Calculated properties

With r2SCAN, we obtain for the Li–Sc complex (Liᵢ–Sc_{Hf}) in monoclinic hafnium oxide (lowest-energy structure taken separately for each charge) (remark: not checked against measurements) a lowest eigenvalue of the elastic dipole tensor in charge state 0 (positive for lattice expansion) of -2.3 eV, an intermediate eigenvalue of the elastic dipole tensor in charge state 0 (positive for lattice expansion) of 0.5 eV and a largest eigenvalue of the defect force-dipole tensor at charge 0 (positive when the defect expands the lattice) of 7.5 eV.

With PBEsol, we obtain for interstitial P in BN [F-43m] (in the lowest form on its migration path) (remark: a rival form or path lies close; not checked against measurements) a lowest principal elastic dipole moment at charge +1 and EF = Ev (positive sign: defect expands the lattice) of 22.4 eV, an elastic dipole tensor, middle principal component, q = +1, EF at VBM, positive if the defect expands the lattice of 35.7 eV and a highest elastic dipole principal value for the defect with charge +1, Fermi level at the top of the valence band (expansion positive) of 62.5 eV.

Calculations on Mg on Hf's site next to W on Hf's site in HfZrO4 [Pc] (an ordered alloy, in its lowest form at each charge) with r2SCAN (remark: not checked against measurements) yield a lowest eigenvalue of the elastic dipole tensor in charge state 0 (positive for lattice expansion) of -8.7 eV, an intermediate eigenvalue of the elastic dipole tensor in charge state 0 (positive for lattice expansion) of -4.4 eV and a largest eigenvalue of the defect force-dipole tensor at charge 0 (positive when the defect expands the lattice) of 0.1 eV.

Calculations on the vacancy–B complex (V_{Si}–B_{Si}) in 4H-silicon carbide [P6₃mc] (lowest-energy structure taken separately for each charge) with r2SCAN (remark: the spin is unsure; not checked against measurements) yield a lowest principal elastic dipole moment at charge -1 and EF = Ev (positive sign: defect expands the lattice) of -9.2 eV, an elastic dipole tensor, middle principal component, q = -1, EF at VBM, positive if the defect expands the lattice of -2.5 eV and a highest elastic dipole principal value for the defect with charge -1, Fermi level at the top of the valence band (expansion positive) of -1.5 eV.

With HSE06, we obtain for Al on Zr's site next to Ge on Zr's site in monoclinic ZrO2 [P21/c] (in its lowest form at each charge) (remark: not checked against measurements) a lowest principal elastic dipole moment at charge -1 and EF = Ev (positive sign: defect expands the lattice) of -19.0 eV, an elastic dipole tensor, middle principal component, q = -1, EF at VBM, positive if the defect expands the lattice of -9.6 eV and a highest elastic dipole principal value for the defect with charge -1, Fermi level at the top of the valence band (expansion positive) of -1.5 eV.

Calculations on an interstitial Sn atom in MgO (magnesium oxide) (minimum-energy geometry along the jump path) with r2SCAN (remark: not checked against measurements) yield a lowest principal elastic dipole moment at charge +4 and EF = Ev (positive sign: defect expands the lattice) of 38.1 eV, an elastic dipole tensor, middle principal component, q = +4, EF at VBM, positive if the defect expands the lattice of 38.2 eV and a highest elastic dipole principal value for the defect with charge +4, Fermi level at the top of the valence band (expansion positive) of 40.5 eV.

With r2SCAN, we obtain for the vacancy–C complex (V_{N}–C_{N}) in Si₂N₂O (disilicon dinitride oxide) [Cmc2₁] (minimum-energy geometry along the jump path) (remark: a rival form or path lies close; not checked against measurements) a lowest eigenvalue of the elastic dipole tensor in charge state 0 (positive for lattice expansion) of -5.7 eV, an intermediate eigenvalue of the elastic dipole tensor in charge state 0 (positive for lattice expansion) of 1.4 eV and a largest eigenvalue of the defect force-dipole tensor at charge 0 (positive when the defect expands the lattice) of 8.4 eV.

With r2SCAN, we obtain for the N–Ga complex (N_{O}–Ga_{Al}) in theta-alumina (lowest-energy structure taken separately for each charge) (remark: not checked against measurements) a lowest principal elastic dipole moment at charge +1 and EF = Ev (positive sign: defect expands the lattice) of -4.7 eV, an elastic dipole tensor, middle principal component, q = +1, EF at VBM, positive if the defect expands the lattice of 8.9 eV and a highest elastic dipole principal value for the defect with charge +1, Fermi level at the top of the valence band (expansion positive) of 14.4 eV.